DFT results

1. 1T-HfS₂, 2D sheet, 3 monolayers: DFT-HSE06 calculated minimum vertical band gap 2.810 eV